Simulation summary

With r²SCAN+D3(BJ), we obtain for Na2H11PO8 (Pmn2_1) (uniaxial strain ∥ [100]: +1.5%) a first-shell H bond distance (max.) of 1.411 Å and an average Poisson strain of -0.405 %.
With DFT-PBEsol, we obtain for Mg2Y3Ga (P-3m1) (remark: without LO-TO splitting) a maximum zone-center phonon frequency (no LO-TO splitting) of 246 cm^-1.
With AM05, we obtain for half-Heusler HfPtPb a cell volume per atom of 21.9 Å³/atom.
Calculations on Ba2Ag4InGe3 (P-4m2) with PET-OMAD-S (machine-learned potential) yield a second-order elastic constant C44 of 31.83 GPa, a Hill-averaged Poisson ratio of 0.323, a polycrystalline P-wave velocity of 3.522 km s⁻¹, a polycrystalline shear wave velocity of 1.802 km s⁻¹ and a Debye temperature (elastic) of 211.2 K.
With HSE06+D3(BJ), we obtain for Zr2VS4Se2 (P3m1) (under 2 GPa) a net spin moment of 0.11 μB per atom.
With DFT-PBEsol, we obtain for Na3Cl2Br (P-3m1) (remark: without LO-TO splitting) a maximum zone-center phonon frequency (no LO-TO splitting) of 227 cm^-1.
Calculations on TiMo2Co (Imm2) (↑↑↓↓ spin order) with DFT-r2SCAN (remark: doubtful) yield a ΔE with respect to the parallel-spin start of 3.852 meV per Co atom.
Calculations on Au2CdSiS2Se2 (C2) with DFT-r2SCAN yield a formation energy per atom of -0.36 eV atom⁻¹.
With DFT-HSE06, we obtain for Ni7Cu2 (C2/m) (constrained to the Pd7Cu2 lattice) (remark: doubtful: the cell isn't fully relaxed) a theoretical electronic band gap of 0.00 eV.
With LAK, we obtain for cesium orthovanadate (Imm2) a m_e* of 0.69 m_e.
With MS2, we obtain for gallium arsenate (C222_1) a formation energy per atom of -1.61 eV atom⁻¹. In the lab, GaAsO4 (P3121) shows a formation enthalpy of -1.739 eV/atom (298 K).
With PET-OMat-S (machine-learned potential), we obtain for FeRhCu2 (P4/mmm) a softest optical mode frequency at q = 0 (negative if unstable) of 151.1 cm^-1.
With DFT-r2SCAN, we obtain for CsPo (Pbam) (biaxial ε_∥ = +1%, (001) plane) a m_e* of 0.78 m_e.
With MACE-MPA-0 (machine-learned potential), we obtain for Ta2Cr2AlC3 (P6_3/mmc) a second-order elastic constant C44 of 150.7 GPa, a Hill-averaged Poisson ratio of 0.225, a polycrystalline P-wave velocity of 6.447 km s⁻¹, a polycrystalline shear wave velocity of 3.842 km s⁻¹ and a Debye temperature (elastic) of 565.0 K.
Calculations on Cd5MnPt6 (Immm) with DFT-r2SCAN yield a polycrystalline P-wave velocity of 3.976 km s⁻¹, a polycrystalline shear wave velocity of 1.940 km s⁻¹ and a Debye temperature (elastic) of 253.9 K.
With DFT-PBEsol, we obtain for Pd4CuAg (C2/m) a theoretical electronic band gap of 0.00 eV.